Calculated properties

reactant complex of the gas-phase protolysis Cu(iPr-amd) + N2H4 → Cu(NH2NH) + HiPr-amd, singlet; HiPr-amd: N,N'-diisopropylacetamidine, iPr-amd: N,N'-diisopropylacetamidinate | ωB97X-D3(BJ) | H-N distance (bond that the reaction forms) 2.38 Å | H-N Mayer bond order (bond that the reaction forms) 0.05
bixbyite In2O3, complex formed by a Ge-on-In substitution and a N-on-O substitution, charge 0, C1 symmetry, atom: the defect's N, with 1 Ge, 3 In and 1 O as neighbours | DFT (r2SCAN) | on-site force constant (stiffest axis, with all other atoms held) 22.7 eV/Å² | on-site force constant (middle axis, with all other atoms held) 14.5 eV/Å² | on-site force constant (softest axis, with all other atoms held) 12.7 eV/Å²
a-HfO2 (6.7 OH/nm²), O atom (bonded to H and C, and to Hf of the surface) of intact adsorbed iPrOH, coverage 0.84 per nm² | r2SCAN ΔSCF on r2SCAN+rVV10 geometries (remark: not checked against measurements; one small patch, and a learned potential made the glass) | core-level O 1s binding-energy shift (relative to O bonded to H and C in gaseous iPrOH) -0.67 eV | initial-state part of the O 1s shift (relative to O bonded to H and C in gaseous iPrOH) 1.12 eV | final-state (screening) part of the O 1s shift (relative to O bonded to H and C in gaseous iPrOH) -1.79 eV
Σ7 (21-30)[0001] symmetric tilt grain boundary in hcp Zr | DFT (r2SCAN) (remark: not checked against measurements; r2SCAN puts another bulk phase lower; a lower structure may exist; the work of separation may be too high; may not be converged; may depend on the cell's size) | work of separation 3.18 J/m²